[DFT (PBEsol)] Zr diffusion along the [12̄10] symmetric tilt boundary with a (101̄1) boundary plane in hcp Ru (remark: the same calculation in r2SCAN missed its lab check): activation energy including any defect formation (along [1-210]) = 3.94 eV, activation energy including any defect formation (along [10-1-2]) = 4.86 eV, activation energy in the easiest direction minus the bulk's = -1.09 eV, activation energy in the easiest direction minus the bulk's, plus the segregation energy = -1.70 eV
[RPBE] S diffusion along the Σ11 (113)[11̄0] symmetric tilt grain boundary in fcc Ag (remark: the same calculation in r2SCAN missed its lab check): activation energy including any defect formation (along [1-10]) = 0.80 eV, activation energy including any defect formation (along [33-2]) = 0.95 eV, activation energy in the easiest direction minus the bulk's = -0.10 eV, activation energy in the easiest direction minus the bulk's, plus the segregation energy = -0.18 eV
[DFT (r2SCAN)] Co diffusion along the Σ13 (320)[001] symmetric tilt grain boundary in fcc Cu (remark: this method missed its lab check; may depend on the cell's width): activation energy including any defect formation (along [2-30]) = 0.91 eV, activation energy in the easiest direction minus the bulk's = -1.17 eV, activation energy in the easiest direction minus the bulk's, plus the segregation energy = -1.18 eV
[DFT (r2SCAN)] Hf grain-boundary diffusion in fcc Rh along the Σ5 (310)[001] symmetric tilt boundary (remark: this method missed its lab check; may depend on the cell's width): activation energy including any defect formation (along [1-30]) = 2.44 eV, activation energy in the easiest direction minus the bulk's = -1.28 eV, activation energy in the easiest direction minus the bulk's, plus the segregation energy = -1.93 eV
[DFT (PBEsol)] diffusion of molybdenum along the Σ3 (111)[11̄0] symmetrical tilt grain boundary in face-centered cubic iridium (remark: the same calculation in r2SCAN missed its lab check): activation energy including any defect formation (along [1-10]) = 4.19 eV, activation energy including any defect formation (along [11-2]) = 4.19 eV, activation energy in the easiest direction minus the bulk's = -0.77 eV, activation energy in the easiest direction minus the bulk's, plus the segregation energy = -0.85 eV
[DFT (PBEsol)] Re diffusion along the Σ3 (112)[1-10] symmetric tilt grain boundary in bcc Mo (remark: the same calculation in r2SCAN missed its lab check): activation energy including any defect formation (along [1-10]) = 4.13 eV, activation energy including any defect formation (along [11-1]) = 3.95 eV, activation energy in the easiest direction minus the bulk's = -0.36 eV, activation energy in the easiest direction minus the bulk's, plus the segregation energy = -0.51 eV
[DFT (PBEsol)] B diffusion along the coincidence interface of Rh(111) with Ta-terminated WC-type TaN(0001), matched at 16:13 surface cells, rotated by 13.9°, TaN strained by 1.5% and 1.5% (remark: the same calculation in r2SCAN missed its lab check; an idealized interface): activation energy including any defect formation (along [-101]) = 1.98 eV, activation energy including any defect formation (along [1-21]) = 1.98 eV, activation energy in the easiest direction minus the bulk's = -0.33 eV, activation energy in the easiest direction minus the bulk's, plus the segregation energy = -0.62 eV